Calculated properties

We ran BEEF-vdW on a (101)-oriented slab of Cu5Ta (approximately 10 Å in thickness, {301}-oriented in the parent tetragonal frame, platinum in place of the outermost copper) and found that its calculated band gap is 0.00 eV. We ran HISS on tetragonal Ir5Nb4V [P4/mmm] and found that its calculated band gap is 0.00 eV. When orthorhombic Fe3Ga2Ge4 [Cmcm] is calculated with DFT-HSE06, the calculated band gap is 0.00 eV. When the (100) face of monoclinic InPd [C2/m] (film thickness 17.7 Å) is calculated with HISS, the calculated band gap is 0.00 eV. As measured, bulk InPd (B2, Pm-3m) has a band gap of 0 eV (a metal, no gap). When a (001) film of MgY2Se3 (about 9 Å thick (on the ordered crystal's own axes), with Lu for the outermost Y) is calculated with DFT-HSE06, the calculated band gap is 0.00 eV. When the (100) face of tetragonal AgBa2O6Sb [I4/m] (film thickness 8.4 Å) is calculated with HSE03, the calculated band gap is 1.22 eV. When orthorhombic K2P2Si [Ibam] is calculated with DD-RSH-CAM, the calculated band gap is 2.34 eV. We ran HSEsol on the (10-10) face of hexagonal CaCu2Ge [P63/mmc] (film thickness 3.6 Å) and found that its calculated band gap is 0.00 eV. When cubic CuSn2 [Fm-3m] is calculated with DFT-HSE06, the calculated band gap is 0.00 eV. We ran DFT-HSE06 on the (11-20) face of trigonal BiIr2O6 [P-31m] (film thickness 5.3 Å) (remark: not the ground state; doubtful) and found that its calculated band gap is 0.51 eV. When an isolated sheet of monoclinic I2OTa [C2/m] (2 monolayers) is calculated with HISS, the calculated band gap is 2.16 eV. We ran DFT (LDA) on the (100) face of tetragonal HfN2OZr [I4mm] (film thickness 8.0 Å) and found that its calculated band gap is 2.27 eV. When a (100)-oriented slab of Bi2CsF7 (ca. 7 Å thick, in the ordered crystal's own setting, outermost F sites occupied by H) is calculated with HSEsol, the calculated band gap is 4.78 eV. We ran GW (G₀W₀@HSE06) on orthorhombic Ca2O5STi2 [Fmm2] and found that its calculated band gap is 4.93 eV. We ran DFT-HSE06 on the (10-10) face of hexagonal Cu3La2Si [P63/mmc] (film thickness 9.5 Å) and found that its calculated band gap is 0.00 eV. When the (100) surface of Sc2HfGe2 [P4/mbm] (3.6 Å film) is calculated with DFT-PBEsol, the calculated band gap is 0.00 eV.